* Ge1 Sb4 Se8 Sn1 [P1]: SevenNet-l3i5+D3(BJ) (machine-learned potential) volume 27.7 Å³/atom
* K1 La1 O4 Zr1 [P4/nmm], cell parameters taken from KLaTiO₄: MACE-MPA-0 (machine-learned potential) (remark: without LO-TO splitting) top optical phonon 833 cm-1